DFT results

tricopper silicide, (0001)-oriented film, about 8 Å thick, with silver in place of the outermost copper
functional: HSE06
computed bandgap: 0.00 eV